Simulation summary

Compound & System & Functional & Remark & log10(k′/s⁻¹), with k′ the pseudo-first-order rate constant at 100 Pa co-reactant and 200 °C & log10(k′/s⁻¹), with k′ the pseudo-first-order rate constant at 100 Pa co-reactant and 300 °C & log10(k′/s⁻¹), with k′ the pseudo-first-order rate constant at 100 Pa co-reactant and 400 °C \\
\hline
gas-phase reaction Ir(iPr-amd)(chd) + NH3 → Ir(NH2)(chd) + HiPr-amd & chd: 1,3-cyclohexadiene, iPr-amd: N,N'-diisopropylacetamidinato & transition-state theory on r²SCAN-D4//ωB97M-V & not checked against measurements; the saddle lies below the separated products; the barrier from the reactants' complex may be much higher & -1.5 & -0.9 & -0.5 \\
gas-phase reaction Co(Me-amd)3 + H2O → Co(OH)(Me-amd)2 + HMe-amd & Me-amd: N,N'-dimethylacetamidinato & transition-state theory on ωB97M-V//PBE0-D3(BJ) & not checked against measurements; the saddle lies below the separated products; the products need a change of spin; the barrier from the reactants' complex may be much higher & -2.5 & -1.5 & -0.8 \\